1. tetragonal Zr2Ni2AlSb [I-42d, #122]: r²SCAN (remark: doubtful) direction-averaged hole mass mh (harmonic mean) 0.789 m0